Computed values

compound, functional, remark, activation energy for migration of the Si–vacancy pair on W sites along [1-10] [eV], activation energy for migration of the Si–vacancy pair on W sites along [22-1] [eV], Em^[1-10] (Si interstitial/interstitialcy) [eV]
Si diffusion along the Σ9 (114)[1-10] symmetric tilt grain boundary in bcc W, r²SCAN, this method missed its lab check, 2.04, 3.25, 1.56